First-principles data

1. amorphous HfO₂ on an amorphous InGaZnO₄ substrate, O atom (bonded to 1 H at 0.97 Å, 1 Ga at 2.04 Å and 1 Hf at 2.27 Å; bonded to the added H; 0.4 Å into the amorphous InGaZnO4 from the interface) at interstitial H (charge +1; 0.5 Å into the amorphous HfO2 from the interface) in a stack: PBEsol ΔSCF on HSE06 geometries (remark: atoms' shifts narrowly missed their lab check; one small model of the interface) O 1s binding energy shift with respect to the same atom without the defect 2.25 eV, initial-state contribution to the O 1s core-level shift relative to the same atom without the defect 1.52 eV, screening part of the defect-induced O 1s core-level shift (same atom, with vs. without the defect) 0.73 eV
2. amorphous InGaZnO4 (cooled at 270 K/ps), O atom (neighbours Ga at 1.89 Å (which has 4 O), In at 2.15 Å (6 O), In at 2.30 Å (5 O), In at 2.37 Å (4 O); 2.45 Å from the defect) at interstitial H (charge -1; as H on metal; nearest metals In at 1.9 Å, In at 1.9 Å, Zn at 2.9 Å, Ga at 3.1 Å and Zn at 3.7 Å): HSE06 ΔSCF on r²SCAN geometries (remark: not checked against measurements; a learned potential made the glass; usually not the lowest form at this charge; without the cell's charged background, about 0.2 eV higher per unit of positive charge) ΔBE(O 1s) relative to the O mean in the defect-free film -0.31 eV
3. bixbyite In₂O₃ (Ia3̄), carbon incorporated on the oxygen sublattice, charge +2, atom: O with 1 C at 1.28 Å and 2 In at 2.34 to 2.39 Å, 1.3 Å from the defect: HSE06 ΔSCF on r²SCAN geometries (remark: such values missed their lab check) O 1s BE shift vs. pristine crystal 3.48 eV
4. amorphous Al₂O₃ on an amorphous In₃GaZn₂O₈ substrate, O atom (bonded to 1 H at 1.00 Å and 2 Al at 1.80 to 1.83 Å; bonded to the added H; 2.0 Å into the amorphous Al2O3 from the interface) at an O vacancy with added 2 H (charge +4; 0.3 Å into the amorphous In3GaZn2O8 from the interface) in a stack: HSE06 ΔSCF (remark: atoms' shifts narrowly missed their lab check; one small model of the interface; includes a wider rearrangement of the stack; the passivant doesn't stay bonded at the defect; a lower structure may be missing; includes this model's interface dipole) core-level shift (CLS) of O 1s from its mean binding energy inside the pristine (defect-free) amorphous In₃GaZn₂O₈ 3.31 eV